Calculated properties

monoclinic CrSeBr (space group C2/m), parallel spin alignment by rVV10 -> theoretical E_g 0.7 eV